Calculated properties

Crystal	Case	Method	Remark	Bond-averaged H-O ICOHP for added H atoms with O coordination number 1 [eV]	ICOBI-derived mean bond order of H–O bonds formed by added H having 1 O in the first coordination shell
initially uncovered monoclinic-phase ZrO$_2$ ($\bar{1}$11) facet following adsorption of 10.5 HBr per square nanometre	cell area 1.33 nm²	r²SCAN+rVV10	a rebuilt layer, which a real surface needn't reach; from a provisional projection	-8.98	0.72
originally pristine α-quartz SiO$_2$(0001) siloxane surface that has adsorbed 0.7 HF per square nanometer	cell area 1.44 nm²	r²SCAN+rVV10	a rebuilt layer, which a real surface needn't reach; from a provisional projection	-9.63	0.72
hydroxylated rutile SnO2(110), with 4.7 terminal OH and 4.7 bridging OH per nm², after adsorbing 3.1 HF per nm²	cell area 1.29 nm²	r²SCAN+rVV10	from a provisional projection; sensitive to the slab's thickness	-9.26	0.78
HCl/α-Al$_2$O$_3$(0001) adsorption system (0.7 molecules nm⁻², initially clean surface)	cell area 1.37 nm²	r²SCAN+rVV10	from a provisional projection	-9.04	0.77